Simulation summary

With r²SCAN, we obtain for wulfenite (lead(II) molybdate) a lowest optical phonon frequency at Γ (imaginary shown as negative) of 60.33 cm^-1, a directionally averaged lattice thermal conductivity κL at 300 K of 1.307 W/mK, a phonon thermal conductivity κph in the plane normal to c at 300 K of 1.382 W/mK and an average κL at 300 K (isotopically pure) of 1.311 W/mK. In the lab, PbMoO4 (I41/a) shows a thermal conductivity of 1.5 W/(m K) (scheelite, single crystal, 298 K).
With HSE, we obtain for BaFe2C2 (I4/mmm) (+3% biaxial strain in the (001) plane) a lowest optical phonon frequency at Γ (imaginary shown as negative) of 83.69 cm^-1.
Calculations on stannous bromide (C2/m) with rVV10 yield a lowest optical phonon frequency at Γ (imaginary shown as negative) of 24.52 cm^-1.
Calculations on zinc orthogermanate (Imma) (lattice parameters set to Zn₂SiO₄ values) with r²SCAN yield a lowest optical phonon frequency at Γ (imaginary shown as negative) of 100.6 cm^-1, a direction-averaged optical dielectric constant of 3.998 and a static refractive index n(0) averaged over directions of 2.000. In the lab, unstrained Zn2GeO4 (R-3) shows a refractive index of 1.769 (at 589 nm, middle principal value).